Calculated properties

Calculations on Ga7PAs6 (space group R3m) (-2.4% biaxial strain in the (0001) plane) with PBE yield a hole conductivity effective mass (directional harmonic mean) of 0.085 mₑ, an E(ε) − E(0) of 13.67 meV per atom and an average in-plane stress (tensile positive) of -3.961 GPa.

With vdW-DF-C09, we obtain for RbVCrO₆ (space group No. 74) (remark: doubtful) a hole conductivity effective mass (directional harmonic mean) of 0.875 mₑ.

With PBEsol, we obtain for Pb₂InNbO₆ (lead indium niobate) (space group No. 123) (remark: doubtful) a hole conductivity effective mass (directional harmonic mean) of 0.669 mₑ.

Calculations on KNaZn2F6 (space group Fm-3m) (+1.5% uniaxial strain along [001]) with PW91 (remark: doubtful) yield a hole conductivity effective mass (directional harmonic mean) of 1.134 mₑ.

Calculations on CoSbS (cobalt antimony sulfide) (space group No. 198) (uniaxial [001] strain of -1.5%, laterally clamped) with PBE (remark: doubtful) yield a hole conductivity effective mass (directional harmonic mean) of 0.498 mₑ.

With PBE, we obtain for a nanosheet of Mo₄Se₇S (both in-plane lattice constants changed by +2%) (remark: doubtful) a hole conductivity effective mass (directional harmonic mean) of 0.587 mₑ.

Calculations on SnSi₃O₈ (space group No. 5) (+2% biaxial strain in (001), no Poisson relaxation) with PBE yield a hole conductivity effective mass (directional harmonic mean) of 2.748 mₑ, an E(ε) − E(0) of 0.539 meV per atom and an average in-plane stress (tensile positive) of 0.546 GPa.

With GLLB-SC, we obtain for InGaO₃ II a hole conductivity effective mass (directional harmonic mean) of 1.696 mₑ.

Calculations on Rb3ScCl6 (space group Fm-3m) with SCAN (remark: doubtful) yield a hole conductivity effective mass (directional harmonic mean) of 2.666 mₑ.

With rev-vdW-DF2, we obtain for W2SSeTe2 (space group P3m1) (-3% biaxial strain in the (0001) plane) a hole conductivity effective mass (directional harmonic mean) of 1.400 mₑ, an E(ε) − E(0) of 26.91 meV per atom and an average in-plane stress (tensile positive) of -6.753 GPa.

With PBEsol, we obtain for Zr₃GeO₈ (space group No. 47) a hole conductivity effective mass (directional harmonic mean) of 1.940 mₑ.

Calculations on RbSrLaWO₆ (space group No. 216) with PBE (remark: doubtful) yield a hole conductivity effective mass (directional harmonic mean) of 2.062 mₑ.

With AM05, we obtain for Ga₅PAs₄ (space group No. 119) a hole conductivity effective mass (directional harmonic mean) of 0.113 mₑ.

With r2SCAN+D3(BJ), we obtain for MgZn₂Se₃ (space group No. 156) a hole conductivity effective mass (directional harmonic mean) of 0.359 mₑ.

With LDA, we obtain for Ag₃Cu₂Cl₅ (space group No. 12) (remark: doubtful) a hole conductivity effective mass (directional harmonic mean) of 1.822 mₑ.

With PBEsol, we obtain for SnZnSi₂O₆ (space group No. 15) (remark: doubtful) a hole conductivity effective mass (directional harmonic mean) of 3.423 mₑ.

Calculations on Pb₄SSeTe₂ (space group No. 25) (ε_biax = -0.8% in the (001) plane) with PBEsol (remark: doubtful: the gap is so narrow that the bands may be inverted) yield a hole conductivity effective mass (directional harmonic mean) of 0.092 mₑ.

Calculations on Cd₃Sc₂O₆ (space group No. 160) with LDA yield a hole conductivity effective mass (directional harmonic mean) of 0.792 mₑ.

With r2SCAN, we obtain for Hf3TiO8 (space group Cmmm) (remark: doubtful) a hole conductivity effective mass (directional harmonic mean) of 0.691 mₑ.

Calculations on Ga2Ge2O7 (space group Fd-3m) with PBE yield a hole conductivity effective mass (directional harmonic mean) of 1.596 mₑ, a polycrystalline shear modulus in the Voigt-Reuss-Hill approximation of 49.31 GPa, an E_VRH of 136.6 GPa, a C11 of 422.7 GPa and a C12 of 85.81 GPa.

With PBE, we obtain for Ga₄PAs₃ (space group No. 38) a hole conductivity effective mass (directional harmonic mean) of 0.077 mₑ.

With PBEsol, we obtain for CdAl₂Se₂Te₂ (space group No. 5) (ε_biax = -1.5% in the (001) plane) a hole conductivity effective mass (directional harmonic mean) of 0.296 mₑ, an E(ε) − E(0) of 3.027 meV per atom and an average in-plane stress (tensile positive) of -1.092 GPa.

Calculations on K₂SnSe₃ (space group No. 2) with PBE yield a hole conductivity effective mass (directional harmonic mean) of 0.820 mₑ.

With PBEsol, we obtain for Pb₃Ti₂SnO₉ (space group No. 8) (shear strain of +1.5% between the [001] and [010] directions) (remark: doubtful) a hole conductivity effective mass (directional harmonic mean) of 0.587 mₑ.